Simulation summary

With optPBE-vdW, we obtain for Cr2Co3Ir3 [Fmmm] (remark: doubtful) a near-Fermi-level density of states (DOS, window half-width ≈ 0.2 eV) of 1.040 states/eV per atom, a near-E$_{F}$ spin polarization of 45.37 % and a maximum local spin moment of 1.893 μ_B.
Calculations on rhombohedral NiPt$_{2}$Si$_{3}$ [R3m, no. 160] ((11$\bar{2}$0) plane strained biaxially by -2%) with DFT (PBEsol) yield a near-Fermi-level density of states (DOS, window half-width ≈ 0.2 eV) of 0.423 states/eV per atom, an E$_{strain}$ of 5.971 meV atom⁻¹ and a mean in-plane stress σ$_{∥}$ (positive = tensile) of -3.202 GPa.
Calculations on trigonal AuPt$_{2}$Ca$_{6}$ [P$\bar{3}$1m, no. 162] with PBEsol+SOC yield a near-Fermi-level density of states (DOS, window half-width ≈ 0.2 eV) of 0.561 states/eV per atom.
Calculations on tetragonal Pt$_{2}$MnSc [P4/mmm, no. 123] with r2SCAN meta-GGA yield a near-Fermi-level density of states (DOS, window half-width ≈ 0.2 eV) of 0.314 states/eV per atom, a ⟨v$_{F}$⟩ of 5.078 10⁵ m/s, a near-E$_{F}$ spin polarization of -62.68 % and a maximum local spin moment of 3.914 μ_B.
Calculations on hexagonal BiAu [P6$_{3}$/mmc, no. 194] with WC yield a near-Fermi-level density of states (DOS, window half-width ≈ 0.2 eV) of 0.388 states/eV per atom.
Calculations on rhombohedral ordered Ge$_{1.5}$Sn$_{1.5}$C$_{2}$ [R3m, no. 160] with MS-PBEl yield a near-Fermi-level density of states (DOS, window half-width ≈ 0.2 eV) of 0.257 states/eV per atom.
Calculations on trigonal NiPt$_{2}$PdGe$_{2}$ [P3m1, no. 156] with r2SCAN meta-GGA yield a near-Fermi-level density of states (DOS, window half-width ≈ 0.2 eV) of 0.360 states/eV per atom.
Calculations on rhombohedral AgCO$_{3}$ [R$\bar{3}$c, no. 167] ((0001) in-plane biaxial strain of +3%, no out-of-plane cell relaxation) with DFT (PBEsol) yield a near-Fermi-level density of states (DOS, window half-width ≈ 0.2 eV) of 0.499 states/eV per atom, an E$_{strain}$ of 12.16 meV atom⁻¹ and a mean in-plane stress σ$_{∥}$ (positive = tensile) of 5.825 GPa.
Calculations on tetragonal NiPd$_{2}$TiGe$_{2}$ [P$\bar{4}$m2, no. 115] with r2SCAN meta-GGA yield a near-Fermi-level density of states (DOS, window half-width ≈ 0.2 eV) of 1.033 states/eV per atom.
With MS-B86bl, we obtain for hexagonal In$_{3}$PdIrTi$_{3}$ [P$\bar{6}$, no. 174] a near-Fermi-level density of states (DOS, window half-width ≈ 0.2 eV) of 0.692 states/eV per atom.
With LDA+U+SOC, we obtain for tetragonal Ru$_{2}$NdAsP [I4mm, no. 107] (same cell size and shape as LaRu$_{2}$AsP) a near-Fermi-level density of states (DOS, window half-width ≈ 0.2 eV) of 0.499 states/eV per atom, a maximum local spin moment of 2.810 μ_B and a maximum absolute m$_{orb}$ over all atomic sites of 3.706 μ_B.
With AM05, we obtain for cubic Bi$_{2}$SnGa [Fm$\bar{3}$m, no. 225] a near-Fermi-level density of states (DOS, window half-width ≈ 0.2 eV) of 0.616 states/eV per atom.
Calculations on monoclinic WVGe$_{4}$ [C2/m, no. 12] ((100) plane strained biaxially by -0.8%) with SCAN yield a near-Fermi-level density of states (DOS, window half-width ≈ 0.2 eV) of 0.364 states/eV per atom.
With AM05, we obtain for tetragonal NiRu$_{2}$Mo [P4/mmm, no. 123] (uniaxial [100] strain of +0.8%) a near-Fermi-level density of states (DOS, window half-width ≈ 0.2 eV) of 0.682 states/eV per atom, a ⟨v$_{F}$⟩ of 4.510 10⁵ m/s, an E$_{strain}$ of 0.847 meV atom⁻¹ and a stress along the uniaxial loading direction (positive for tension) of 2.647 GPa.
Calculations on monoclinic Ni$_{2}$Pt$_{5}$Co$_{2}$Pd [P2/m, no. 10] with LDA+SOC yield a near-Fermi-level density of states (DOS, window half-width ≈ 0.2 eV) of 1.347 states/eV per atom, a maximum local spin moment of 1.788 μ_B and a maximum absolute m$_{orb}$ over all atomic sites of 0.088 μ_B.
With DFT (PBEsol), we obtain for TiTaCo4Pt2 [Pmm2] a near-Fermi-level density of states (DOS, window half-width ≈ 0.2 eV) of 0.733 states/eV per atom, a near-E$_{F}$ spin polarization of -46.70 %, a maximum local spin moment of 1.066 μ_B, a spin-orbit-induced magnetic anisotropy energy (positive for an easy axis) of -0.141 meV atom⁻¹, a uniaxial magnetocrystalline anisotropy constant K$_{u}$ (positive for easy axis) of -1.775 MJ/m³ and a M$_{orb}$ for the most magnetic atomic species of 0.024 μ_B.
Calculations on tetragonal Pb$_{2}$Ag$_{2}$Y [I4/mmm, no. 139] with HSE12s yield a near-Fermi-level density of states (DOS, window half-width ≈ 0.2 eV) of 0.275 states/eV per atom.
With HSE06 hybrid DFT, we obtain for tetragonal RhHgSi$_{2}$ [P4/nmm, no. 129] a near-Fermi-level density of states (DOS, window half-width ≈ 0.2 eV) of 0.278 states/eV per atom.
With DFT (PBEsol), we obtain for Hf5Fe4Ge [P4/mmm] a near-Fermi-level density of states (DOS, window half-width ≈ 0.2 eV) of 0.493 states/eV per atom.
With WC, we obtain for TaCo3 [P63/mmc] a near-Fermi-level density of states (DOS, window half-width ≈ 0.2 eV) of 0.931 states/eV per atom.
With HSE03, we obtain for simple hexagonal Si [P6/mmm] a near-Fermi-level density of states (DOS, window half-width ≈ 0.2 eV) of 0.331 states/eV per atom and a ⟨v$_{F}$⟩ of 15.96 10⁵ m/s.
Calculations on SmCo₂P₂ (samarium cobalt phosphide) [I4/mmm, No. 139] with r²SCAN+SOC yield a near-Fermi-level density of states (DOS, window half-width ≈ 0.2 eV) of 1.079 states/eV per atom, a maximum local spin moment of 5.184 μ_B and a maximum absolute m$_{orb}$ over all atomic sites of 0.526 μ_B.
With DFT (PBEsol), we obtain for rhombohedral Al$_{3}$Rh$_{4}$Sc [R$\bar{3}$m, no. 166] a near-Fermi-level density of states (DOS, window half-width ≈ 0.2 eV) of 0.263 states/eV per atom, an isotropic shear modulus μ (Hill approximation) of 97.51 GPa, a VRH Young's modulus of 250.7 GPa, a C$_{11}$ of 326.6 GPa, a C$_{12}$ of 129.3 GPa and a C$_{13}$ of 128.3 GPa.
With MS-PBEl, we obtain for Zr6RuRh [I4/mmm] a near-Fermi-level density of states (DOS, window half-width ≈ 0.2 eV) of 0.959 states/eV per atom.